Computed values

According to r²SCAN+rVV10//rev-vdW-DF2, MoOCl3 adsorbed on Mo(110) with an Zn precoverage of 14.3 nm⁻² (1.12 nm² cell) (remark: the same calculation in rev-vdW-DF2 missed its lab check on clean surfaces) has an adsorption energy (negative values indicate binding) of -2.33 eV.